DFT results

At the ωB97M-V//ωB97X-D3(BJ) level, gaseous Ni(OH)(dmap) (name: (1-dimethylamino-2-propoxo)(hydroxo)nickel) shows an energy change on structural relaxation of the anion after vertical electron attachment of -0.25 eV.
According to ωB97M-V//ωB97X-D3(BJ), gaseous Ni(PH3) (name: (phosphine)nickel) has an adiabatic minus vertical energy of the anion (relaxed anion is a loose complex of fragments) of -0.33 eV.